{"compound": "Co3 Ni2 Pt4", "space_group": "C2/m", "method": "r2SCAN", "density [g/cc]": 15.15, "cohesive energy of the solid [eV per atom]": 5.20, "density of states at the Fermi level [per eV per atom]": 0.846}
{"compound": "ordered Rb0.75Na0.125Li0.125Si", "space_group": "P213", "system": "NM calculation", "method": "r²SCAN+rVV10", "density [g/cc]": 2.45, "cohesive energy of the solid [eV per atom]": 3.03}
{"compound": "Al4 Ga1 Ge1 Ru4", "space_group": "Amm2", "method": "r2SCAN", "density [g/cc]": 7.99, "E_compound − E_competing phases [meV/atom]": 13, "cohesive energy of the solid [eV per atom]": 5.25, "density of states at the Fermi level [per eV per atom]": 0.28}
{"compound": "Ba2 Bi1 Cu1 O18 Sr3 Ti5", "space_group": "P3", "method": "r2SCAN", "density [g/cc]": 6.00, "cohesive energy of the solid [eV per atom]": 6.00}
{"compound": "KF", "space_group": "F-43m", "method": "r2SCAN", "density [g/cc]": 1.91, "cohesive energy of the solid [eV per atom]": 3.65, "lab value": "KF (Fm-3m): cohesive energy 3.8 eV per atom (from formation heats); KF (NaCl type, Fm-3m): density 2.48 g/cm³ (293 K)"}
{"compound": "Al1 Mo4 Ni6 Si1", "space_group": "R-3m", "method": "r2SCAN", "density [g/cc]": 8.97, "E_compound − E_competing phases [meV/atom]": 28, "cohesive energy of the solid [eV per atom]": 5.18, "density of states at the Fermi level [per eV per atom]": 0.70}
{"compound": "Ge2 O6 V1", "space_group": "Cmmm", "method": "r²SCAN+U", "density [g/cc]": 5.69, "E_compound − E_competing phases [meV/atom]": 0}
{"compound": "BeGa2SiN4", "space_group": "I-4", "method": "PBEsol", "density [g/cc]": 4.96, "E_compound − E_competing phases [meV/atom]": 24}
{"compound": "Cu1 In1 Pb2", "space_group": "I4/mcm", "method": "r2SCAN", "density [g/cc]": 10.06, "E_compound − E_competing phases [meV/atom]": 73, "cohesive energy of the solid [eV per atom]": 2.94, "density of states at the Fermi level [per eV per atom]": 0.45}
{"compound": "Ca4Sc7ZrO16", "space_group": "Pmc21", "method": "r2SCAN", "density [g/cc]": 4.12, "E_compound − E_competing phases [meV/atom]": 28, "cohesive energy of the solid [eV per atom]": 6.76, "density of states at the Fermi level [per eV per atom]": 0.10}
{"compound": "Bi2 O6 S1", "space_group": "C2/c", "method": "r2SCAN", "density [g/cc]": 7.68, "E_compound − E_competing phases [meV/atom]": -44, "cohesive energy of the solid [eV per atom]": 4.21}
{"compound": "ordered MgSe0.5S0.5", "space_group": "R-3m", "method": "r2SCAN", "density [g/cc]": 3.50, "E_compound − E_competing phases [meV/atom]": 20, "cohesive energy of the solid [eV per atom]": 3.78}
{"compound": "K5 O27 Rb1 Si12", "space_group": "P321", "method": "r²SCAN+rVV10", "density [g/cc]": 2.28, "cohesive energy of the solid [eV per atom]": 5.94}
{"compound": "Cu4ZnAl", "space_group": "Amm2", "method": "r2SCAN", "density [g/cc]": 7.87, "E_compound − E_competing phases [meV/atom]": 18, "cohesive energy of the solid [eV per atom]": 3.59, "density of states at the Fermi level [per eV per atom]": 0.28}
{"compound": "Al23 Gd1 O48 Si6", "space_group": "Pm", "method": "r2SCAN", "density [g/cc]": 3.74, "E_compound − E_competing phases [meV/atom]": 100, "cohesive energy of the solid [eV per atom]": 6.38}
{"compound": "ordered Mg0.25Cd0.25Zn0.5Se", "space_group": "I-42m", "method": "r²SCAN+rVV10", "density [g/cc]": 4.90, "E_compound − E_competing phases [meV/atom]": 22, "cohesive energy of the solid [eV per atom]": 3.11}
{"compound": "Ba1 N2 Si1", "space_group": "Cmce", "method": "r2SCAN", "density [g/cc]": 5.27, "E_compound − E_competing phases [meV/atom]": -133, "cohesive energy of the solid [eV per atom]": 5.44}
{"compound": "Ac1 As1 Cd1 Se1", "space_group": "I-4m2", "method": "r²SCAN+rVV10", "density [g/cc]": 7.19, "cohesive energy of the solid [eV per atom]": 4.07}
{"compound": "O5 V2", "space_group": "P4/nmm", "method": "r²SCAN+U+rVV10", "density [g/cc]": 3.48, "E_compound − E_competing phases [meV/atom]": 35, "lab value": "O5 V2 (Pmmn): density 3.357 g/cm³"}
{"compound": "Ruddlesden–Popper Cs2SnI2Cl2", "method": "r²SCAN+rVV10", "density [g/cc]": 4.06, "E_compound − E_competing phases [meV/atom]": -8, "cohesive energy of the solid [eV per atom]": 3.11}
{"compound": "Cs2Ta2W9S22", "space_group": "Amm2", "method": "optB88-vdW", "density [g/cc]": 5.61, "E_compound − E_competing phases [meV/atom]": -7}
{"compound": "Ga1 O4 V1", "space_group": "C2/m", "method": "r2SCAN", "density [g/cc]": 4.50, "E_compound − E_competing phases [meV/atom]": 46, "cohesive energy of the solid [eV per atom]": 5.44}
{"compound": "Ni2GaSi3", "space_group": "P42/mcm", "method": "r2SCAN", "density [g/cc]": 5.66, "E_compound − E_competing phases [meV/atom]": -23, "cohesive energy of the solid [eV per atom]": 4.73, "density of states at the Fermi level [per eV per atom]": 0.17}
{"compound": "ordered Ba0.25Sr0.75Te0.5Se0.5", "space_group": "R-3m", "method": "r2SCAN", "density [g/cc]": 4.71, "E_compound − E_competing phases [meV/atom]": 46, "cohesive energy of the solid [eV per atom]": 4.31}
{"compound": "HgTi3S4", "space_group": "P2", "method": "r2SCAN", "density [g/cc]": 5.30, "E_compound − E_competing phases [meV/atom]": 67, "cohesive energy of the solid [eV per atom]": 4.68, "density of states at the Fermi level [per eV per atom]": 0.38}
{"compound": "Ca1 N16 O24 U1 Zr22", "space_group": "P1", "method": "r²SCANh", "density [g/cc]": 5.21, "E_compound − E_competing phases [meV/atom]": 30}
{"compound": "B2 Nb1", "space_group": "P-3m1", "method": "PBEsol", "density [g/cc]": 6.49, "E_compound − E_competing phases [meV/atom]": 268, "density of states at the Fermi level [per eV per atom]": 0.36, "lab value": "B2 Nb1 (hexagonal, P6/mmm): density 6.97 g/cm³"}
{"compound": "TlRaBiTeO6", "space_group": "F-43m", "method": "r²SCAN+rVV10", "density [g/cc]": 9.25, "E_compound − E_competing phases [meV/atom]": 26, "cohesive energy of the solid [eV per atom]": 4.24}
{"compound": "Ge2 La9 Ra1 S8", "space_group": "P4/nmm", "method": "r2SCAN", "density [g/cc]": 5.62, "E_compound − E_competing phases [meV/atom]": 39, "cohesive energy of the solid [eV per atom]": 5.54, "density of states at the Fermi level [per eV per atom]": 0.40}
{"compound": "S24 V13", "space_group": "C2/m", "method": "r2SCAN", "density [g/cc]": 3.57, "E_compound − E_competing phases [meV/atom]": 22, "cohesive energy of the solid [eV per atom]": 4.64, "density of states at the Fermi level [per eV per atom]": 0.27}
{"compound": "Ge2 Sm1 Th1", "space_group": "Amm2", "method": "r2SCAN", "density [g/cc]": 8.72, "E_compound − E_competing phases [meV/atom]": 79, "density of states at the Fermi level [per eV per atom]": 0.49}
{"compound": "α-NaFeO2-type SrHfN2", "space_group": "R-3m", "method": "r²SCAN+rVV10", "density [g/cc]": 8.63, "E_compound − E_competing phases [meV/atom]": 5, "cohesive energy of the solid [eV per atom]": 6.23}